Ba2AuIn2 (C2/m), 197Au Mössbauer spectrum
functional: r²SCAN
quadrupole splitting (QS) at the Au site: 2.36 mm/s
electric field gradient Vzz at Au: 19.6 ×10²¹ V/m²
quadrupole asymmetry parameter for gold: 0.93

Sr2IrAuN (P4/mmm), 197Au Mössbauer spectrum
functional: r²SCAN
quadrupole splitting (QS) at the Au site: -0.63 mm/s
electric field gradient Vzz at Au: -5.90 ×10²¹ V/m²
quadrupole asymmetry parameter for gold: 0.00